Simulation summary

Fe3O4 (100)/MnAl (001) interface by r2SCAN+rVV10 -> work of separation 1.73 J/m², shortest distance across 2.07 Å, contact potential 0.07 eV
Ccce AuSn4(010) on Pm-3m LaCd(111) by r2SCAN+rVV10 -> work of separation 1.94 J/m², shortest distance across 2.83 Å, contact potential 1.93 eV